crystal	symmetry	method	λ at the reflectance dip [nm]	dip reflectivity R_dip [%]
La₂Pd₃AgAs₄	P4̄m2	DFT (r2SCAN)	740	42
DyCu4Al8	I4/mmm	DFT (r2SCAN)	650	63
Sc₄Pt₂Ag₃	P3̄m1	DFT (r2SCAN)	420	32
ZrCoGe	P4/nmm	DFT (r2SCAN)	500	42
La2Fe3Co	R-3m	DFT (r2SCAN)	450	53
ordered Ba₀.₅Sr₀.₅Mg	Fm3̄m	DFT (r2SCAN)	700	49
VCu₃Zn₂	P4/mmm	DFT (r2SCAN)	570	56
Ca₂MgSn	Fm3̄m	DFT (r2SCAN)	720	46
cubic Laves phase ThOs₂	-	DFT (r2SCAN)	510	50
Sc₃PtIn₃Sn₂	P6̄2m	DFT (r2SCAN)	560	45
YHfZr₂P₄	P2/m	DFT (r2SCAN)	560	33
Ca₂AgAu₃Sn₄	P4̄m2	DFT (r2SCAN)	610	43
HfPdCuAl	F4̄3m	DFT (r2SCAN)	470	33
BaZn	Pm3̄m	DFT (r2SCAN)	660	50
TiSeS	R3m	r2SCAN+rVV10	470	24
Na₂ZrSnSe₄	P2/m	r2SCAN+rVV10	510	22
BaAu₅	P6/mmm	DFT (r2SCAN)	500	39
Ba6AuZn5	Cmmm	DFT (r2SCAN)	650	47
Cu12ZnAl3	P4/mmm	DFT (r2SCAN)	520	39
CrFe4Pd	F-43m	DFT (r2SCAN)	550	54
Y₃Al₄Si₆	P3̄m1	DFT (r2SCAN)	580	47
Ba₅Al₅Bi	P6̄m2	DFT (r2SCAN)	540	46
Y₃Mg₃RhPt₂	P6̄2m	DFT (r2SCAN)	460	46
La₂Pd₂SiP	P6̄m2	DFT (r2SCAN)	540	32
CrSnO₄	I4̄m2	r2SCAN+U	620	9
ScMoAl	Imma	DFT (r2SCAN)	410	49
BaY₂Mg₃	P4/mmm	DFT (r2SCAN)	580	50
LaCo₂Al₅	Immm	DFT (r2SCAN)	560	46
Y₃Pt₇Ag₂	R3̄m	DFT (r2SCAN)	650	58
Y₅Mg₄Ga	P4/mmm	DFT (r2SCAN)	480	52
Mg₂Ag₃Zn₃	Pmmm	DFT (r2SCAN)	450	72
K₂Ag	P6/mmm	DFT (r2SCAN)	720	37